Within PET-OMat-S (machine-learned potential), Ca2Ir2RuAu [#12] (remark: doubtful: the cell and its end members may not have kept one structure) is found to have a mixing energy relative to CaIrAu and CaIrRu in the Imma structure of 0.436 meV per atom.